First-principles data

Task: estimate the HISS+SOC result for the (010) surface of InAl2Sb3 (Cc) (20.0 Å film).
Answer: calculated direct band gap 1.547 eV

Task: estimate the HISS result for a (010) slab of GaInSe3 (Cc, No. 9) (17.9 Å slab).
Answer: calculated direct band gap 2.331 eV

Q: What does DFT-HSE06 give for a (100) slab of LiRbSe (P4/nmm, No. 129) (11.4 Å slab)?
A: The calculated direct band gap is 2.964 eV.

Q: What does DFT (LDA) give for BiAgBaTe3 (P21/m, No. 11)?
A: The calculated direct band gap is 0.633 eV.

Task: estimate the HISS result for a (001) slab of AuKS3 (C2/c, No. 15) (6.9 Å slab).
Answer: calculated direct band gap 3.723 eV

Q: What does HSE12s give for a (10-10) slab of LaLi3As2 (P-3m1, No. 164) (7.5 Å slab)?
A: The calculated direct band gap is 0.996 eV.

Q: What does HISS give for a (010) slab of Al5P3As2 (Cm, No. 8) (3.9 Å slab)?
A: The calculated direct band gap is 3.313 eV.

Task: estimate the sX-LDA result for a (010) slab of In2AgTe3I (Cm, No. 8) (11.1 Å slab).
Answer: calculated direct band gap 0.932 eV

Q: What does DFT-HSE06 give for the (11-20) surface of YAgS2 (P3m1) (6.0 Å film)?
A: The calculated direct band gap is 3.153 eV.

Task: estimate the DFT-PBEsol result for a (010) slab of Cd2MgTe3 (Cc, No. 9) (20.6 Å slab).
Answer: calculated direct band gap 1.470 eV

Q: What does HSE12 give for a (010) slab of Pb3SeTe2 (Pmmn, No. 59) (9.5 Å slab)?
A: The calculated direct band gap is 1.495 eV.

Task: estimate the BLYP result for a (001) slab of lanthanum diarsenide (LaAs2) (P21/c, No. 14) (20.3 Å slab).
Answer: calculated direct band gap 0.471 eV